Simulation summary

tetragonal CdLiRbS₂ (I4̄m2, No. 119) by DFT-HSE06 -> calculated band gap 3.0 eV
monoclinic Al₄Au₄LaSc₂Y (C2/m, No. 12) by DFT-r2SCAN -> calculated band gap 0.0 eV